Calculated properties

When an O atom (bonded to 3 Ga at 1.84 to 1.96 Å) in amorphous ternary oxide containing gallium and zinc in a mole ratio of 5 to 1 (pristine structure from quench run 8) is calculated with r²SCAN (remark: such values missed their lab check; a learned potential made the glass), the C_Q(¹⁷O) is 4.85 MHz and the quadrupolar asymmetry parameter ηQ is 0.45.
We ran HSE06 on r2SCAN geometries on an O atom (bonded to 4 Zn; 3.02 Å from the defect) at an O vacancy (charge 0; the missing O was bonded to 2 In and 1 Zn; nearest metals In at 2.0 Å, In at 2.1 Å, Zn at 2.6 Å, Zn at 2.8 Å and Zn at 3.4 Å) in amorphous ternary oxide containing indium and zinc in a mole ratio of 1 to 3 (remark: such values missed their lab check; a learned potential made the glass; it may ionize in a larger cell; the sign means little, as η is near 1) and found that its C_Q(¹⁷O) is 1.94 MHz.
We ran LAK on r2SCAN geometries on an O atom (bonded to 2 In, 1 Ga and 1 Zn; 3.02 Å from the defect) at interstitial H (charge -1; as a hydroxyl; nearest metals Ga at 2.5 Å, In at 2.7 Å, Ga at 2.9 Å, In at 2.9 Å and Ga at 3.1 Å) in amorphous In-Ga-Zn-O (In:Ga:Zn = 2:3:1) (remark: such values missed their lab check; a learned potential made the glass; metals trap two of the electrons, and in HSE06 such forms are almost never as stable as charge +1) and found that its C_Q(¹⁷O) is -1.12 MHz.
When an O atom (bonded to 3 Ga; 2.82 Å from the defect) at an O vacancy holding one H (charge -1; as H on metal; the missing O was bonded to 3 Ga; nearest metals Ga at 1.6 Å, In at 2.2 Å, Ga at 2.3 Å, Ga at 2.9 Å and Ga at 3.4 Å) in amorphous ternary oxide containing indium and gallium in a mole ratio of 1 to 2 is calculated with LAK on r2SCAN geometries (remark: such values missed their lab check; a learned potential made the glass; metals trap two of the electrons, and in HSE06 such forms are almost never as stable as charge +1), the C_Q(¹⁷O) is 4.81 MHz.
We ran r²SCAN on an O atom (bonded to 3 In and 1 Zn at 2.15 to 2.33 Å) in amorphous In-Ga-Zn oxide (In:Ga:Zn = 5:1:6) (defect-free, quenched sample 5) (remark: such values missed their lab check; a learned potential made the glass) and found that its C_Q(¹⁷O) is 3.52 MHz and its quadrupolar asymmetry parameter ηQ is 0.13.
When an O atom (bonded to 3 In; to 3 In and 1 Zn without the defect; 3.47 Å from the defect) at an O vacancy holding two H (charge +2; as one H on metal and a hydroxyl; the missing O was bonded to 2 Ga and 1 Zn; nearest metals Ga at 1.7 Å, Zn at 2.1 Å, Ga at 2.9 Å, Ga at 3.1 Å and Zn at 3.3 Å) in amorphous In-Ga-Zn-O (In:Ga:Zn = 1:2:1) is calculated with LAK on r2SCAN geometries (remark: such values missed their lab check; a learned potential made the glass; includes a lasting rearrangement of the glass), the C_Q(¹⁷O) is 3.49 MHz.
When an O atom (bonded to 2 In, 1 Ga and 1 Zn; 3.80 Å from the defect) at an O vacancy with one H 4.3 Å away (charge +1; as H on metal; the missing O was bonded to 2 In and 1 Ga; the metals nearest to the vacant site are Ga at 1.9 Å, In at 2.4 Å, In at 2.9 Å, Zn at 3.3 Å and Zn at 4.0 Å) in a-InGaZnO4 (low density, 4.75 g/cc) is calculated with LAK on r2SCAN geometries (remark: such values missed their lab check; a learned potential made the glass), the C_Q(¹⁷O) is -2.73 MHz.
We ran r²SCAN on an O atom (bonded to 3 In at 2.08 to 2.14 Å) in amorphous ternary oxide containing indium and zinc in a mole ratio of 5 to 1 (pristine structure from quench run 4) (remark: such values missed their lab check; a learned potential made the glass) and found that its C_Q(¹⁷O) is 4.93 MHz and its quadrupolar asymmetry parameter ηQ is 0.33.